DFT results

tetragonal Ta3MoCo2Cu2 [P4mm] by SevenNet-l3i5 (machine-learned potential) (remark: without LO-TO splitting) → highest optical phonon frequency at Γ 258 cm-1
orthorhombic Ca4RhSn3 [Pmm2] by SevenNet-l3i5 (machine-learned potential) (remark: without LO-TO splitting) → highest optical phonon frequency at Γ 201 cm-1